Formula, Symmetry, Case, Functional, Remark, Result
Mg2Cd4S3Se3, P2/m, "neutral Mg vacancy, 24-atom cell, from the pure elements", r2SCAN meta-GGA, -, formation energy 4.5 eV
Co21Ni2Pt, Immm, -, r2SCAN meta-GGA, -, ΔH_f 0.0 eV per atom
Al4 Nb1, "Cm, monoclinic", -, r2SCAN meta-GGA, -, ΔH_f -0.2 eV per atom
Ca3Au9Sn2, C2/m, "(001) surface, 13.4 Å film", r2SCAN meta-GGA, doubtful, DOS near E_F (about ±0.2 eV) 0.361 states/eV per atom
Ge8 In1 Ni6 Tl1 Y4, "I-42m, tetragonal", -, GGA-PBEsol, -, DOS near E_F (about ±0.4 eV) 0.378 states/eV per atom; max. Γ phonon freq. (computed cell) 306.7 1/cm; ΔE_mix vs. P-4m2 Y2Ni3TlGe4 and P-4m2 Y2Ni3InGe4 0.226 meV/atom
Pb7 S5 Se2, "P-1, triclinic", "neutral V_Se center, simulation box of 28 atoms", HSE06 hybrid DFT, -, calculated maximum gap around the Fermi energy 0.547 eV; calculated occupied-unoccupied gap 0.547 eV
Al3 Cu1 Ni2, "P21/m, monoclinic", "neutral Cu_Ni center (site 1 of 2), simulation box of 24 atoms", r2SCAN meta-GGA, -, DOS near E_F (about ±0.4 eV) 0.268 states/eV per atom
Ag3 Mg2 Pd1 Zn2, "Fmmm, orthorhombic", -, GGA-PBEsol, doubtful: the cell and its end members may not have kept one structure, ΔE_mix vs. P4/mmm MgAg2Zn and P4/mmm MgPd2Zn 13.79 meV/atom
Au1 O2 Y1 (10-10) surface, "P63/mmc, hexagonal", 9.2 Å thick film, r2SCAN meta-GGA, -, valence band maximum below the vacuum level 5.5 eV
Ga1 Pd2 Rh1 Sc4, "R-3m, rhombohedral", "In_Ga center, substituted fraction x = 1/4", HSE06 hybrid DFT, -, DOS near E_F (about ±0.4 eV) 0.428 states/eV per atom
cotunnite-type MnF2, Pnma, "(001) surface, 13.7 Å film", HSE06 hybrid DFT, not the ground state, maximum site-projected spin moment 4.426 μ_B
Ni1 Pt5 (10-10) surface, "P-62m, hexagonal", 4.1 Å thick film, HSE06 hybrid DFT, doubtful, work function φ 5.0 eV
Ga3 Ni1 Si2 Y3 (10-10) surface, "P-62m, hexagonal", 11.8 Å thick film, DFT-LDA, doubtful: it includes the strain energy of another functional's geometry, specific surface energy 1.3 J/m2
Hf4TiC5, I4/m, "Sc substituting for Ti, 1 in 4", r2SCAN meta-GGA, -, "a 7.271 Å; c 4.603 Å; ⟨d_NN⟩ (dopant site, 6-fold coordination) 2.339 Å; relative change in volume per atom 0.893 %"
Y5Sn3, P63/mcm, "Sb substituting for Sn, 1 in 12", PET-OMat-S (machine-learned potential), -, substitution energy -0.5 eV
TiPt3Se8, P-3m1, "neutral Se vacancy (site 2 of 4), 36-atom cell, from the pure elements", r2SCAN+D3(BJ), -, formation energy 2.0 eV